DFT results

formula  symmetry  case  expt.  method  work function Φ [eV]
hcp Hf  P63/mmc  (10-10) surface, 5.5 Å film  Hf (P63/mmc): work function 3.93 eV  DFT (PBEsol)  4.1